formula & symmetry & method & calculated band gap E_g [eV] & observed \\
\hline
AlAu₂Y₃ & P4/mmm & HSE12+SOC & 0.00 & - \\
cubic potassium tantalum oxide & - & LDA (VWN) & 2.08 & band gap = 3.5 eV (perovskite) \\